Computed values

| compound | system | method | rms radius of the orbital vacated by ionization without geometry relaxation [Å] |
|---|---|---|---|
| gaseous PtBr(CO)2 | name: bromodicarbonylplatinum | ωB97M-V//ωB97X-D3(BJ) | 1.9 |
| gaseous SiMe2(OH) | name: hydroxodimethylsilicon | ωB97M-V//ωB97X-D3(BJ) | 1.7 |
| gaseous Si(iBu)F2 | name: difluoro(isobutyl)silicon | ωB97M-V//ωB97X-D3(BJ) | 1.7 |
| gaseous Al(SiH3)Cl2 | name: dichloro(silyl)aluminium | ωB97M-V//ωB97X-D3(BJ) | 2.1 |
| gaseous SiMe(CF3) | name: methyl(trifluoromethyl)silicon | ωB97M-V//ωB97X-D3(BJ) | 1.7 |
| gaseous Ga(NEt2)2 | name: bis(diethylamido)gallium | ωB97M-V//ωB97X-D3(BJ) | 2.1 |
| gaseous ZrCl4(PMe3) | name: tetrachloro(trimethylphosphine)zirconium | ωB97M-V//ωB97X-D3(BJ) | 2.4 |
| gaseous TaCl5(PMe3) | name: pentachloro(trimethylphosphine)tantalum | ωB97M-V//ωB97X-D3(BJ) | 2.4 |
| gaseous TiF4(PMe3) | name: tetrafluoro(trimethylphosphine)titanium | ωB97M-V//ωB97X-D3(BJ) | 1.9 |
| gaseous SiH3(CF3) | name: (trifluoromethyl)silane | ωB97M-V//ωB97X-D3(BJ) | 1.6 |
| gaseous SiMe2(OiPr) | name: isopropoxodimethylsilicon | ωB97M-V//ωB97X-D3(BJ) | 1.8 |
| gaseous BH2(CF3) | name: (trifluoromethyl)borane | ωB97M-V//ωB97X-D3(BJ) | 1.6 |
| gaseous WF6(PMe3) | name: hexafluoro(trimethylphosphine)tungsten | ωB97M-V//ωB97X-D3(BJ) | 2.0 |
| gaseous Si(nPr)F2 | name: difluoro(propyl)silicon | ωB97M-V//ωB97X-D3(BJ) | 1.7 |
| gaseous SiMe2(NHMe) | name: dimethyl(methylamido)silicon | ωB97M-V//ωB97X-D3(BJ) | 1.8 |
| gaseous GaMe(SiMe3) | name: methyl(trimethylsilyl)gallium | ωB97M-V//ωB97X-D3(BJ) | 2.0 |
| gaseous Al(NEtMe)2 | name: bis(ethylmethylamido)aluminium | ωB97M-V//ωB97X-D3(BJ) | 1.8 |
| gaseous TaF5(PMe3) | name: pentafluoro(trimethylphosphine)tantalum | ωB97M-V//ωB97X-D3(BJ) | 2.0 |
| gaseous SiMe2(NMe2) | name: (dimethylamido)dimethylsilicon | ωB97M-V//ωB97X-D3(BJ) | 1.9 |
| gaseous Rh(CO)3(NO) | name: tricarbonyl(nitrosyl)rhodium | ωB97M-V//ωB97X-D3(BJ) | 1.8 |
| gaseous SiFBrI | name: bromofluoroiodosilyl radical | ωB97M-V//ωB97X-D3(BJ) | 2.0 |
| gaseous InMe(SiH3) | name: methyl(silyl)indium | ωB97M-V//ωB97X-D3(BJ) | 2.1 |
| gaseous AlMe(SiMe3) | name: methyl(trimethylsilyl)aluminium | ωB97M-V//ωB97X-D3(BJ) | 2.1 |